HISS gives the (112̄0) surface of Br₆SnZr [R3̄] (17.1 Å thick) an ionization energy of 7.5 eV. HSE06 predicts that the (112̄0) surface of Ba₄SSe₃ [R3̄m] (6.9 Å thick) has an ionization energy of 4.0 eV. rev-vdW-DF2 gives the (112̄0) surface of Ca₂MgO₃ [P3̄m1] (4.9 Å thick) an ionization energy of 3.9 eV. TASK gives the (100) surface of AlCaN₃Si [P2₁] (4.9 Å thick) an ionization energy of 3.0 eV. LDA gives the (010) surface of MgS₃Zn₂ [Imm2] (5.8 Å thick) an ionization energy of 6.6 eV. PBEsol gives the (112̄0) surface of hexagonal Gd₂O₂S [P3̄m1] (5.7 Å thick) an ionization energy of 4.0 eV. PBEsol+D3(BJ) gives the (010) surface of Li3SbO4 [P2/c] (12.2 Å film) an ionization energy of 6.3 eV. HISS gives a sheet of Sn3Se3S [P21/m] (1 layer) an ionization energy of 5.3 eV. rev-vdW-DF2 gives a (101̄0) thin film of BaO (approx. thickness 8 Å, Pb instead of the outermost Ba) an ionization energy of 4.6 eV. LDA gives the (010) surface of SiGe [P21/m] (3.9 Å film, hydrogen-capped) an ionization energy of 5.1 eV. r²SCAN predicts that a (100) thin film of Ba₂HIO (thickness t ≈ 12 Å (ordered-cell indices), Pb substitution at the outermost Ba sites) has an ionization energy of 4.9 eV. PBEsol gives the (11-20) surface of CsAgTeCl6 [P312] (3.5 Å film) an ionization energy of 5.9 eV. HSE06 predicts that the (112̄0) surface of Cd₂HgSe₂Te [P3m1] (8.8 Å thick) has an ionization energy of 5.9 eV. PBEsol+U predicts that the (010) surface of MnNiO₆Sc₂ [P2₁/c] (8.0 Å thick) (remark: not the ground state) has an ionization energy of 6.0 eV. HSE06 predicts that the (101̄1) surface of O₆SrTa₂ [P3̄1m] (10.4 Å thick) has an ionization energy of 8.2 eV. HSE06+D3(BJ) predicts that a nanosheet of Mo₂S₅TeW [Cm] (1 monolayer) (remark: doubtful) has an ionization energy of 5.6 eV.